First-principles data

We ran LDA on r²SCAN+rVV10 geometries on a free-standing Hf0.5Zr0.5O2 slab (parent phase: monoclinic P21/c, orientation: (111), cation layers: 5) (alternating Hf and Zr planes, 4 O per surface per 49 Å² cell replaced by 2 F each) (remark: not checked against measurements) and found that its absolute value of the vacuum-level discontinuity across the film is 0.00 eV.
When the first TS in the Si-Ge bond-breaking reaction of NH2O⁻(aq) with the SiGe model cluster Si(OH)3-GeH3 (3 further explicit waters, etchant at 1 mol/L, associative path; at this point: Si-O forms) is calculated with ωB97M-V/SMD//B3LYP-D4, the Wiberg bond index (WBI) for the Si-Ge bond to the departing group is 0.84, the partial charge on the central Si from IAO population analysis is 1.57 e, the q_IAO(leaving Ge) is 0.09 e and the Wiberg bond index (WBI) for the incipient Si–O bond is 0.23.
We ran r²SCAN+rVV10 on the band of the rock of NH2 bonded to Si (the lower in wavenumber of 2 such; one mode per cell) at the reacting site after the step N-H* + Hf(NMe2)4 → N-Hf(NMe2)3* + HNMe2 on β-Si3N4(10-10) surface terminated with 4.5 NH2 and 4.5 NH per nm² (supercell cross-section 1.3 nm²) (remark: not checked against measurements; the product may have lower forms) and found that its infrared band strength per cell for out-of-plane polarisation is 1.7 km/mol.
We ran PBEsol on the band of the umbrella of SiH3 bonded to Si (2 modes per cell) at the reacting site after the step Si2H6(g) → SiH3* + SiH3* (at two neighbouring top atoms (bare Si and bare Si)) on Si(111) surface with all other sites capped by H (supercell cross-section 1.2 nm²) (remark: not checked against measurements; the product may have lower forms; rough, from few k-points) and found that its IR band intensity per simulation cell (sum over both field directions parallel to the surface) is 0.1 km/mol.